Relaxed structures from a DFT study of the reaction WF6 → WF5* + F* (dissociative adsorption) on bare Al(111)

They can include metastable forms and reference structures, such as a clean host or a free molecule. Learned potentials proposed many of the starting structures, and made any amorphous part.

A slab (Al64F6W), relaxed in r2SCAN+rVV10 with the first 32 atoms held:
71
Lattice="11.281 0 0 -5.6405 9.7696 0 0 0 25" pbc="T T F"
Al 0 1.628 6
Al 2.82 1.628 6
Al 5.641 1.628 6
Al 8.461 1.628 6
Al -1.41 4.071 6
Al 1.41 4.071 6
Al 4.23 4.071 6
Al 7.051 4.071 6
Al -2.82 6.513 6
Al 0 6.513 6
Al 2.82 6.513 6
Al 5.641 6.513 6
Al -4.23 8.956 6
Al -1.41 8.956 6
Al 1.41 8.956 6
Al 4.23 8.956 6
Al 1.41 0.814 8.303
Al 4.23 0.814 8.303
Al 7.051 0.814 8.303
Al 9.871 0.814 8.303
Al 0 3.257 8.303
Al 2.82 3.257 8.303
Al 5.64 3.257 8.303
Al 8.461 3.257 8.303
Al -1.41 5.699 8.303
Al 1.41 5.699 8.303
Al 4.23 5.699 8.303
Al 7.051 5.699 8.303
Al -2.82 8.141 8.303
Al 0 8.141 8.303
Al 2.82 8.141 8.303
Al 5.641 8.141 8.303
Al 1.377 2.462 10.5
Al 5.624 0.009 10.63
Al 7.054 2.42 10.588
Al 9.864 2.439 10.562
Al 4.296 2.486 10.553
Al -0.001 4.893 10.563
Al 2.852 4.866 10.595
Al 5.627 4.891 10.609
Al 8.456 4.887 10.588
Al -1.389 7.336 10.588
Al 1.426 7.321 10.564
Al 4.245 7.318 10.619
Al 7.038 7.335 10.609
Al -2.826 9.69 10.554
Al -5.609 9.752 10.595
Al 2.834 9.759 10.564
Al 2.804 1.636 12.556
Al -0.027 1.654 12.824
Al 1.374 4.08 12.825
Al 1.503 8.902 12.837
Al 8.501 1.61 12.86
Al -1.455 4.097 12.88
Al 7.003 4.058 12.877
Al 2.867 6.448 12.922
Al 0.036 6.488 12.86
Al -2.833 6.561 12.877
Al 4.309 8.947 12.922
Al 5.653 6.506 12.96
Al 5.716 1.588 13.087
Al -1.338 8.913 13.086
Al 4.166 3.938 13.373
Al -4.15 9.076 13.373
W 3.541 1.216 14.95
F 5.609 1.457 14.917
F -1.278 9.072 14.915
F 4.072 3.347 15.068
F -3.682 9.46 15.066
F 1.964 2.126 15.414
F 3.845 1.033 16.826

A slab (Al64F6W), relaxed in r2SCAN+rVV10 with the first 32 atoms held:
71
Lattice="11.281 0 0 -5.6405 9.7696 0 0 0 25" pbc="T T F"
Al 0 1.628 6
Al 2.82 1.628 6
Al 5.641 1.628 6
Al 8.461 1.628 6
Al -1.41 4.071 6
Al 1.41 4.071 6
Al 4.23 4.071 6
Al 7.051 4.071 6
Al -2.82 6.513 6
Al 0 6.513 6
Al 2.82 6.513 6
Al 5.641 6.513 6
Al -4.23 8.956 6
Al -1.41 8.956 6
Al 1.41 8.956 6
Al 4.23 8.956 6
Al 1.41 0.814 8.303
Al 4.23 0.814 8.303
Al 7.051 0.814 8.303
Al 9.871 0.814 8.303
Al 0 3.257 8.303
Al 2.82 3.257 8.303
Al 5.64 3.257 8.303
Al 8.461 3.257 8.303
Al -1.41 5.699 8.303
Al 1.41 5.699 8.303
Al 4.23 5.699 8.303
Al 7.051 5.699 8.303
Al -2.82 8.141 8.303
Al 0 8.141 8.303
Al 2.82 8.141 8.303
Al 5.641 8.141 8.303
Al 4.23 7.326 10.549
Al 2.818 0.025 10.577
Al 5.643 0.025 10.577
Al 8.464 0.001 10.561
Al 11.278 0.001 10.561
Al 1.432 2.433 10.591
Al 7.029 2.433 10.591
Al -1.41 2.451 10.572
Al 0.001 4.879 10.579
Al 2.847 4.86 10.596
Al 5.614 4.86 10.596
Al 8.46 4.879 10.579
Al -4.223 7.321 10.56
Al -1.41 7.319 10.565
Al 1.403 7.321 10.56
Al 4.231 2.437 10.731
Al 2.809 6.543 12.82
Al 5.651 6.543 12.82
Al -4.246 8.941 12.838
Al -1.41 8.93 12.808
Al 1.426 8.941 12.838
Al -0.015 1.618 12.863
Al 8.476 1.619 12.863
Al -1.41 4.067 12.892
Al 1.403 4.073 12.867
Al 7.058 4.073 12.867
Al -2.815 6.505 12.88
Al -0.005 6.505 12.88
Al 4.23 8.957 12.867
Al 2.786 1.625 13.126
Al 5.674 1.625 13.126
Al 4.231 4.067 13.196
F 2.883 1.404 14.937
F 5.577 1.404 14.938
F 4.23 4.65 14.947
W 4.23 2.742 15.796
F 2.704 3.472 16.503
F 5.756 3.472 16.503
F 4.23 1.305 16.989

A slab (Al64F6W, net moment 1.6 μB), relaxed in r2SCAN+rVV10 with the first 32 atoms held:
71
Lattice="11.281 0 0 -5.6405 9.7696 0 0 0 25" pbc="T T F"
Al 0 1.628 6
Al 2.82 1.628 6
Al 5.641 1.628 6
Al 8.461 1.628 6
Al -1.41 4.071 6
Al 1.41 4.071 6
Al 4.23 4.071 6
Al 7.051 4.071 6
Al -2.82 6.513 6
Al 0 6.513 6
Al 2.82 6.513 6
Al 5.641 6.513 6
Al -4.23 8.956 6
Al -1.41 8.956 6
Al 1.41 8.956 6
Al 4.23 8.956 6
Al 1.41 0.814 8.303
Al 4.23 0.814 8.303
Al 7.051 0.814 8.303
Al 9.871 0.814 8.303
Al 0 3.257 8.303
Al 2.82 3.257 8.303
Al 5.64 3.257 8.303
Al 8.461 3.257 8.303
Al -1.41 5.699 8.303
Al 1.41 5.699 8.303
Al 4.23 5.699 8.303
Al 7.051 5.699 8.303
Al -2.82 8.141 8.303
Al 0 8.141 8.303
Al 2.82 8.141 8.303
Al 5.641 8.141 8.303
Al 2.821 0.018 10.581
Al 5.64 0.02 10.582
Al 1.426 2.433 10.58
Al 7.034 2.433 10.584
Al -1.41 2.45 10.572
Al -2.818 4.886 10.576
Al -0.005 4.887 10.572
Al 2.838 4.875 10.582
Al 5.624 4.875 10.584
Al -4.223 7.323 10.572
Al -1.411 7.321 10.573
Al 1.403 7.323 10.569
Al 4.232 7.331 10.566
Al 2.825 9.768 10.566
Al 5.639 9.768 10.569
Al 4.232 2.443 10.697
Al 1.386 4.082 12.832
Al 7.066 4.079 12.847
Al -1.412 8.93 12.835
Al -0.016 1.622 12.867
Al 8.485 1.62 12.862
Al -1.412 4.073 12.887
Al -2.819 6.51 12.887
Al -0.005 6.51 12.884
Al 2.815 6.537 12.858
Al 5.646 6.537 12.864
Al -4.244 8.944 12.868
Al 1.429 8.938 12.857
Al 4.233 8.956 12.88
Al 2.774 1.601 13.056
Al 5.696 1.594 13.07
Al 4.229 4.135 13.069
F 5.574 1.605 14.909
F 2.933 1.697 14.926
F 4.174 4.017 14.908
W 4.255 2.453 16.277
F 5.718 3.362 16.937
F 4.095 0.855 17.219
F 2.968 3.215 17.4

A slab (Al64F6W), relaxed in r2SCAN+rVV10 with the first 32 atoms held:
71
Lattice="11.281 0 0 -5.6405 9.7696 0 0 0 25" pbc="T T F"
Al 0 1.628 6
Al 2.82 1.628 6
Al 5.641 1.628 6
Al 8.461 1.628 6
Al -1.41 4.071 6
Al 1.41 4.071 6
Al 4.23 4.071 6
Al 7.051 4.071 6
Al -2.82 6.513 6
Al 0 6.513 6
Al 2.82 6.513 6
Al 5.641 6.513 6
Al -4.23 8.956 6
Al -1.41 8.956 6
Al 1.41 8.956 6
Al 4.23 8.956 6
Al 1.41 0.814 8.303
Al 4.23 0.814 8.303
Al 7.051 0.814 8.303
Al 9.871 0.814 8.303
Al 0 3.257 8.303
Al 2.82 3.257 8.303
Al 5.64 3.257 8.303
Al 8.461 3.257 8.303
Al -1.41 5.699 8.303
Al 1.41 5.699 8.303
Al 4.23 5.699 8.303
Al 7.051 5.699 8.303
Al -2.82 8.141 8.303
Al 0 8.141 8.303
Al 2.82 8.141 8.303
Al 5.641 8.141 8.303
Al 2.82 0.016 10.587
Al 8.461 0.001 10.573
Al -1.413 2.445 10.571
Al 7.053 2.445 10.571
Al 1.429 2.452 10.616
Al 4.212 2.452 10.616
Al -2.82 4.891 10.577
Al 0.014 4.876 10.587
Al 2.82 4.863 10.615
Al 5.626 4.876 10.587
Al -4.224 7.323 10.576
Al -1.416 7.322 10.576
Al 1.407 7.328 10.569
Al 4.234 7.328 10.569
Al 0 9.767 10.568
Al 5.641 9.767 10.568
Al -0.028 1.612 12.849
Al 5.668 1.613 12.849
Al 2.82 6.547 12.845
Al 8.46 1.623 12.886
Al -1.426 4.067 12.874
Al 7.067 4.068 12.874
Al -2.82 6.512 12.89
Al -0.005 6.527 12.871
Al 5.646 6.529 12.87
Al -4.243 8.94 12.868
Al -1.398 8.94 12.868
Al 1.415 8.959 12.883
Al 4.225 8.959 12.883
Al 2.821 1.582 13.044
Al 1.374 4.09 13.038
Al 4.268 4.091 13.039
F 2.818 1.756 14.903
F 1.565 4.01 14.906
F 4.077 4.014 14.909
W 2.821 3.245 16.325
F 1.218 2.621 16.966
F 4.422 2.608 16.962
F 2.826 4.461 17.734

A slab (Al64F6W, net moment 1.6 μB), relaxed in r2SCAN+rVV10 with the first 32 atoms held:
71
Lattice="11.281 0 0 -5.6405 9.7696 0 0 0 25" pbc="T T F"
Al 0 1.628 6
Al 2.82 1.628 6
Al 5.641 1.628 6
Al 8.461 1.628 6
Al -1.41 4.071 6
Al 1.41 4.071 6
Al 4.23 4.071 6
Al 7.051 4.071 6
Al -2.82 6.513 6
Al 0 6.513 6
Al 2.82 6.513 6
Al 5.641 6.513 6
Al -4.23 8.956 6
Al -1.41 8.956 6
Al 1.41 8.956 6
Al 4.23 8.956 6
Al 1.41 0.814 8.303
Al 4.23 0.814 8.303
Al 7.051 0.814 8.303
Al 9.871 0.814 8.303
Al 0 3.257 8.303
Al 2.82 3.257 8.303
Al 5.64 3.257 8.303
Al 8.461 3.257 8.303
Al -1.41 5.699 8.303
Al 1.41 5.699 8.303
Al 4.23 5.699 8.303
Al 7.051 5.699 8.303
Al -2.82 8.141 8.303
Al 0 8.141 8.303
Al 2.82 8.141 8.303
Al 5.641 8.141 8.303
Al 2.821 0.019 10.589
Al 8.46 0.001 10.571
Al -1.413 2.446 10.568
Al 7.053 2.445 10.569
Al 1.43 2.453 10.618
Al 4.212 2.453 10.619
Al -2.819 4.892 10.575
Al 0.016 4.876 10.588
Al 2.822 4.862 10.617
Al 5.625 4.875 10.589
Al -4.223 7.323 10.573
Al -1.416 7.323 10.574
Al 1.406 7.329 10.567
Al 4.233 7.329 10.564
Al -0.001 9.768 10.568
Al 5.64 9.767 10.564
Al -0.031 1.612 12.842
Al 2.819 6.55 12.84
Al 5.667 1.614 12.851
Al 8.46 1.623 12.883
Al -1.425 4.068 12.871
Al 7.073 4.068 12.868
Al -2.819 6.512 12.888
Al -0.005 6.528 12.869
Al 5.648 6.535 12.861
Al -4.246 8.938 12.86
Al -1.396 8.937 12.865
Al 1.415 8.96 12.882
Al 4.223 8.96 12.879
Al 1.376 4.091 13.048
Al 2.819 1.577 13.059
Al 4.274 4.098 13.056
F 2.78 1.681 14.901
F 1.537 4.012 14.92
F 4.152 4.086 14.899
W 2.845 3.242 16.277
F 4.366 2.438 16.941
F 1.382 2.585 17.22
F 2.865 4.727 17.416

A slab (Al64F6W), relaxed in r2SCAN+rVV10 with the first 32 atoms held:
71
Lattice="11.281 0 0 -5.6405 9.7696 0 0 0 25" pbc="T T F"
Al 0 1.628 6
Al 2.82 1.628 6
Al 5.64 1.628 6
Al 8.461 1.628 6
Al -1.41 4.071 6
Al 1.41 4.071 6
Al 4.23 4.071 6
Al 7.051 4.071 6
Al -2.82 6.513 6
Al 0 6.513 6
Al 2.82 6.513 6
Al 5.64 6.513 6
Al -4.23 8.956 6
Al -1.41 8.956 6
Al 1.41 8.956 6
Al 4.23 8.956 6
Al 1.41 0.814 8.303
Al 4.23 0.814 8.303
Al 7.051 0.814 8.303
Al 9.871 0.814 8.303
Al 0 3.257 8.303
Al 2.82 3.257 8.303
Al 5.64 3.257 8.303
Al 8.461 3.257 8.303
Al -1.41 5.699 8.303
Al 1.41 5.699 8.303
Al 4.23 5.699 8.303
Al 7.051 5.699 8.303
Al -2.82 8.141 8.303
Al 0 8.141 8.303
Al 2.82 8.141 8.303
Al 5.64 8.141 8.303
Al 2.821 4.884 10.55
Al 8.461 0.009 10.573
Al 1.436 2.418 10.596
Al 4.204 2.418 10.597
Al 7.05 2.436 10.579
Al 9.871 2.436 10.579
Al -0.007 4.879 10.56
Al 5.647 4.879 10.56
Al 8.461 4.876 10.565
Al 1.413 7.329 10.561
Al 4.228 7.329 10.561
Al -4.233 7.352 10.577
Al -1.408 7.352 10.577
Al -5.619 9.76 10.591
Al -0.022 9.76 10.591
Al -2.821 9.764 10.73
Al 1.4 4.1 12.821
Al 4.241 4.1 12.822
Al -2.821 6.487 12.808
Al 0.017 6.498 12.837
Al 5.624 6.498 12.839
Al -0.007 1.63 12.867
Al 5.648 1.63 12.867
Al 8.461 1.624 12.893
Al -1.415 4.063 12.88
Al 7.056 4.062 12.88
Al 2.82 6.515 12.867
Al 1.426 8.946 12.864
Al 4.216 8.946 12.864
Al -4.264 8.953 13.129
Al -1.377 8.953 13.124
Al 2.821 1.623 13.197
F 2.821 2.205 14.948
F -4.164 8.73 14.941
F -1.467 8.73 14.937
W 2.827 0.296 15.798
F 1.302 1.025 16.509
F 4.354 1.029 16.501
F -2.811 8.627 16.988

A slab (Al64F6W, net moment 1.6 μB), relaxed in r2SCAN+rVV10 with the first 32 atoms held:
71
Lattice="11.281 0 0 -5.6405 9.7696 0 0 0 25" pbc="T T F"
Al 0 1.628 6
Al 2.82 1.628 6
Al 5.64 1.628 6
Al 8.461 1.628 6
Al -1.41 4.071 6
Al 1.41 4.071 6
Al 4.23 4.071 6
Al 7.051 4.071 6
Al -2.82 6.513 6
Al 0 6.513 6
Al 2.82 6.513 6
Al 5.64 6.513 6
Al -4.23 8.956 6
Al -1.41 8.956 6
Al 1.41 8.956 6
Al 4.23 8.956 6
Al 1.41 0.814 8.303
Al 4.23 0.814 8.303
Al 7.051 0.814 8.303
Al 9.871 0.814 8.303
Al 0 3.257 8.303
Al 2.82 3.257 8.303
Al 5.64 3.257 8.303
Al 8.461 3.257 8.303
Al -1.41 5.699 8.303
Al 1.41 5.699 8.303
Al 4.23 5.699 8.303
Al 7.051 5.699 8.303
Al -2.82 8.141 8.303
Al 0 8.141 8.303
Al 2.82 8.141 8.303
Al 5.64 8.141 8.303
Al 8.461 0.008 10.572
Al 1.427 2.432 10.582
Al 4.214 2.433 10.584
Al 7.053 2.444 10.576
Al 9.866 2.444 10.573
Al -0.007 4.88 10.569
Al 2.821 4.889 10.567
Al 5.648 4.881 10.572
Al 8.46 4.879 10.573
Al -4.23 7.345 10.581
Al -1.41 7.347 10.583
Al 1.415 7.325 10.566
Al 4.229 7.326 10.57
Al -5.624 9.76 10.58
Al -0.017 9.76 10.585
Al 2.821 0.001 10.699
Al -0.024 1.639 12.833
Al 5.655 1.637 12.846
Al -2.822 6.487 12.835
Al 8.458 1.63 12.887
Al -1.415 4.068 12.885
Al 1.405 4.095 12.858
Al 4.235 4.094 12.864
Al 7.052 4.068 12.887
Al 0.019 6.495 12.858
Al 2.823 6.514 12.881
Al 5.627 6.502 12.868
Al 1.434 8.947 12.863
Al 4.214 8.949 12.867
Al 2.818 1.694 13.07
Al -4.277 8.928 13.056
Al -1.354 8.921 13.072
F 2.759 1.575 14.909
F -1.479 8.931 14.91
F -4.118 9.027 14.923
W 2.841 0.011 16.278
F 4.305 0.915 16.942
F -2.962 8.188 17.229
F 1.544 0.77 17.394

A slab (Al64F6W), relaxed in r2SCAN+rVV10 with the first 32 atoms held:
71
Lattice="11.281 0 0 -5.6405 9.7696 0 0 0 25" pbc="T T F"
Al 0 1.628 6
Al 2.82 1.628 6
Al 5.641 1.628 6
Al 8.461 1.628 6
Al -1.41 4.071 6
Al 1.41 4.071 6
Al 4.23 4.071 6
Al 7.051 4.071 6
Al -2.82 6.513 6
Al 0 6.513 6
Al 2.82 6.513 6
Al 5.641 6.513 6
Al -4.23 8.956 6
Al -1.41 8.956 6
Al 1.41 8.956 6
Al 4.23 8.956 6
Al 1.41 0.814 8.303
Al 4.23 0.814 8.303
Al 7.051 0.814 8.303
Al 9.871 0.814 8.303
Al 0 3.257 8.303
Al 2.82 3.257 8.303
Al 5.64 3.257 8.303
Al 8.461 3.257 8.303
Al -1.41 5.699 8.303
Al 1.41 5.699 8.303
Al 4.23 5.699 8.303
Al 7.051 5.699 8.303
Al -2.82 8.141 8.303
Al 0 8.141 8.303
Al 2.82 8.141 8.303
Al 5.641 8.141 8.303
Al 1.364 2.476 10.519
Al 1.444 7.318 10.525
Al 0.043 0.034 10.614
Al 5.652 0.002 10.617
Al 8.52 0.006 10.55
Al -1.386 2.438 10.596
Al 7.064 2.444 10.574
Al 4.268 2.455 10.612
Al 2.84 4.846 10.626
Al 0.003 4.895 10.573
Al 5.632 4.875 10.611
Al 8.455 4.892 10.572
Al -4.225 7.32 10.592
Al -1.421 7.343 10.554
Al 4.271 7.32 10.586
Al -2.788 9.754 10.563
Al 2.69 1.65 12.647
Al -1.5 4.098 12.828
Al 2.886 6.52 12.842
Al -0.023 6.63 12.807
Al 1.556 8.913 12.771
Al 5.717 1.605 12.926
Al 8.485 1.615 12.888
Al 6.994 4.039 12.919
Al -2.827 6.51 12.904
Al 5.641 6.459 12.925
Al -4.206 8.9 12.873
Al -1.413 8.939 12.944
Al 4.322 8.986 12.906
Al 1.277 4.251 12.985
Al 0.004 1.705 13.259
Al 4.129 3.947 13.267
F 4.909 0.434 14.145
F 1.153 4.456 14.882
W 2.074 2.637 14.958
F 0.174 1.884 15.109
F 3.84 3.686 15.081
F 2.685 0.945 15.512
F 2.023 3.032 16.825

A slab (Al64F6W), relaxed in r2SCAN+rVV10 with the first 32 atoms held:
71
Lattice="11.281 0 0 -5.6405 9.7696 0 0 0 25" pbc="T T F"
Al 0 1.628 6
Al 2.82 1.628 6
Al 5.641 1.628 6
Al 8.461 1.628 6
Al -1.41 4.071 6
Al 1.41 4.071 6
Al 4.23 4.071 6
Al 7.051 4.071 6
Al -2.82 6.513 6
Al 0 6.513 6
Al 2.82 6.513 6
Al 5.641 6.513 6
Al -4.23 8.956 6
Al -1.41 8.956 6
Al 1.41 8.956 6
Al 4.23 8.956 6
Al 1.41 0.814 8.303
Al 4.23 0.814 8.303
Al 7.051 0.814 8.303
Al 9.871 0.814 8.303
Al 0 3.257 8.303
Al 2.82 3.257 8.303
Al 5.64 3.257 8.303
Al 8.461 3.257 8.303
Al -1.41 5.699 8.303
Al 1.41 5.699 8.303
Al 4.23 5.699 8.303
Al 7.051 5.699 8.303
Al -2.82 8.141 8.303
Al 0 8.141 8.303
Al 2.82 8.141 8.303
Al 5.641 8.141 8.303
Al 1.418 2.458 10.548
Al 9.842 2.459 10.529
Al 1.418 7.272 10.542
Al 2.838 9.749 10.515
Al 4.244 2.414 10.6
Al 7.047 2.439 10.562
Al 2.809 4.848 10.59
Al -2.827 4.905 10.578
Al 0.012 4.85 10.616
Al 5.657 4.874 10.59
Al -4.211 7.344 10.614
Al -1.417 7.324 10.589
Al 4.25 7.294 10.574
Al -5.603 9.735 10.575
Al -0.012 9.756 10.615
Al 2.82 0 10.674
Al -0.147 1.637 12.708
Al 1.528 8.852 12.748
Al 8.413 1.597 12.827
Al 4.278 4.097 12.849
Al 4.24 8.914 12.823
Al 5.717 1.613 12.935
Al 2.818 1.754 12.897
Al -1.504 4.121 12.853
Al 7.031 4.076 12.913
Al 2.828 6.435 12.883
Al 0.009 6.49 12.896
Al -2.841 6.575 12.935
Al 5.669 6.551 12.919
Al -1.373 8.902 12.958
Al 1.321 4.03 13.241
Al -4.258 9.105 13.274
F 5.052 0.35 14.165
F 3.136 1.781 14.799
W 1.114 1.76 14.95
F 1.305 3.788 15.098
F -4.316 9.489 15.088
F -0.679 1.828 15.539
F 1.523 1.686 16.816

A slab (Al64F6W), relaxed in r2SCAN+rVV10 with the first 32 atoms held:
71
Lattice="11.281 0 0 -5.6405 9.7696 0 0 0 25" pbc="T T F"
Al 0 1.628 6
Al 2.82 1.628 6
Al 5.641 1.628 6
Al 8.461 1.628 6
Al -1.41 4.071 6
Al 1.41 4.071 6
Al 4.23 4.071 6
Al 7.051 4.071 6
Al -2.82 6.513 6
Al 0 6.513 6
Al 2.82 6.513 6
Al 5.641 6.513 6
Al -4.23 8.956 6
Al -1.41 8.956 6
Al 1.41 8.956 6
Al 4.23 8.956 6
Al 1.41 0.814 8.303
Al 4.23 0.814 8.303
Al 7.051 0.814 8.303
Al 9.871 0.814 8.303
Al 0 3.257 8.303
Al 2.82 3.257 8.303
Al 5.64 3.257 8.303
Al 8.461 3.257 8.303
Al -1.41 5.699 8.303
Al 1.41 5.699 8.303
Al 4.23 5.699 8.303
Al 7.051 5.699 8.303
Al -2.82 8.141 8.303
Al 0 8.141 8.303
Al 2.82 8.141 8.303
Al 5.641 8.141 8.303
Al 9.84 2.456 10.535
Al 0.009 4.855 10.545
Al 1.41 7.322 10.545
Al 8.462 0.008 10.558
Al 4.208 2.42 10.639
Al 7.035 2.446 10.56
Al -2.818 4.899 10.557
Al 2.815 4.883 10.566
Al 5.658 4.903 10.553
Al -1.412 7.338 10.575
Al 4.253 7.339 10.574
Al -4.217 7.354 10.602
Al -5.612 9.76 10.608
Al 2.829 0.02 10.672
Al 5.604 0.011 10.656
Al 1.448 2.44 10.663
Al -0.223 1.609 12.77
Al -1.447 4.07 12.831
Al 4.301 4.154 12.785
Al 0.071 6.401 12.797
Al -2.831 6.455 12.848
Al 1.47 8.922 12.806
Al 8.366 1.616 12.864
Al 7.056 4.078 12.866
Al 2.845 6.505 12.864
Al 5.689 6.568 12.891
Al 4.24 8.919 12.89
Al 5.611 1.681 12.986
Al 1.431 4.088 13.005
Al -1.297 8.715 13.079
Al -4.08 9.069 13.109
F 4.826 1.238 14.48
Al 1.535 1.674 14.573
F 1.694 3.449 14.774
F -0.904 8.5 14.989
W -2.526 9.629 15.35
F 1.308 0.928 16.126
F -3.408 8.188 16.134
F 3.755 1.017 16.672

A slab (Al64F6W, net moment 1.3 μB), relaxed in r2SCAN+rVV10 with the first 32 atoms held:
71
Lattice="11.281 0 0 -5.6405 9.7696 0 0 0 25" pbc="T T F"
Al 0 1.628 6
Al 2.82 1.628 6
Al 5.641 1.628 6
Al 8.461 1.628 6
Al -1.41 4.071 6
Al 1.41 4.071 6
Al 4.23 4.071 6
Al 7.051 4.071 6
Al -2.82 6.513 6
Al 0 6.513 6
Al 2.82 6.513 6
Al 5.641 6.513 6
Al -4.23 8.956 6
Al -1.41 8.956 6
Al 1.41 8.956 6
Al 4.23 8.956 6
Al 1.41 0.814 8.303
Al 4.23 0.814 8.303
Al 7.051 0.814 8.303
Al 9.871 0.814 8.303
Al 0 3.257 8.303
Al 2.82 3.257 8.303
Al 5.64 3.257 8.303
Al 8.461 3.257 8.303
Al -1.41 5.699 8.303
Al 1.41 5.699 8.303
Al 4.23 5.699 8.303
Al 7.051 5.699 8.303
Al -2.82 8.141 8.303
Al 0 8.141 8.303
Al 2.82 8.141 8.303
Al 5.641 8.141 8.303
Al 9.838 2.455 10.538
Al 0.012 4.849 10.544
Al 5.661 4.91 10.549
Al 8.46 0.01 10.567
Al 4.202 2.425 10.627
Al 7.031 2.443 10.561
Al -2.82 4.893 10.554
Al 2.816 4.885 10.563
Al -1.407 7.326 10.571
Al 1.414 7.322 10.55
Al 4.256 7.346 10.583
Al -4.214 7.357 10.597
Al -5.614 9.768 10.616
Al 2.835 0.019 10.687
Al 5.597 0 10.651
Al 1.444 2.434 10.686
Al -0.254 1.607 12.794
Al -1.453 4.061 12.836
Al 4.306 4.17 12.773
Al -2.837 6.44 12.844
Al 0.077 6.377 12.798
Al 1.449 8.92 12.815
Al 8.337 1.613 12.878
Al 7.046 4.071 12.868
Al 2.847 6.507 12.875
Al 5.696 6.584 12.897
Al 4.23 8.924 12.911
Al 5.578 1.676 12.957
Al 1.447 4.064 13.003
Al -1.317 8.673 13.095
Al -4.063 9.088 13.082
F 4.623 1.244 14.373
Al 1.382 1.645 14.677
F 1.74 3.395 14.765
F -0.967 8.534 14.961
W -2.555 9.684 15.462
F -3.476 8.256 16.218
F 1.355 1.017 16.297
F 3.882 1.038 16.73

A slab (Al64F6W), relaxed in r2SCAN+rVV10 with the first 32 atoms held:
71
Lattice="11.281 0 0 -5.6405 9.7696 0 0 0 25" pbc="T T F"
Al 0 1.628 6
Al 2.82 1.628 6
Al 5.64 1.628 6
Al 8.461 1.628 6
Al -1.41 4.071 6
Al 1.41 4.071 6
Al 4.23 4.071 6
Al 7.051 4.071 6
Al -2.82 6.513 6
Al 0 6.513 6
Al 2.82 6.513 6
Al 5.64 6.513 6
Al -4.23 8.956 6
Al -1.41 8.956 6
Al 1.41 8.956 6
Al 4.23 8.956 6
Al 1.41 0.814 8.303
Al 4.23 0.814 8.303
Al 7.051 0.814 8.303
Al 9.871 0.814 8.303
Al 0 3.257 8.303
Al 2.82 3.257 8.303
Al 5.64 3.257 8.303
Al 8.461 3.257 8.303
Al -1.41 5.699 8.303
Al 1.41 5.699 8.303
Al 4.23 5.699 8.303
Al 7.051 5.699 8.303
Al -2.82 8.141 8.303
Al 0 8.141 8.303
Al 2.82 8.141 8.303
Al 5.64 8.141 8.303
Al 2.803 4.935 10.538
Al 5.657 4.935 10.538
Al -1.41 7.256 10.494
Al 2.792 0.028 10.6
Al 5.669 0.028 10.599
Al 1.404 2.439 10.561
Al 7.056 2.439 10.561
Al 9.871 2.414 10.569
Al 4.23 2.451 10.606
Al 0.005 4.886 10.573
Al 8.456 4.886 10.573
Al 4.23 7.372 10.6
Al -5.63 9.76 10.625
Al 2.809 9.76 10.625
Al -4.181 7.382 10.657
Al 1.36 7.382 10.657
Al -1.41 8.793 12.594
Al -1.41 3.967 12.81
Al 1.452 4.031 12.842
Al 7.009 4.031 12.842
Al 4.23 4.219 12.757
Al 0.025 1.598 12.918
Al 8.435 1.598 12.918
Al 2.799 1.674 12.903
Al 5.662 1.674 12.903
Al 2.802 6.569 12.877
Al 5.659 6.569 12.877
Al -2.835 6.359 13.04
Al 0.015 6.358 13.04
Al 4.23 8.968 12.964
Al -4.171 8.977 13.275
Al 1.351 8.977 13.275
F 4.23 1.618 14.101
F -2.668 6.382 14.917
F -0.152 6.382 14.918
W -1.41 7.996 14.888
F -3.512 8.725 14.934
F 0.692 8.725 14.935
F -1.41 9.52 15.948
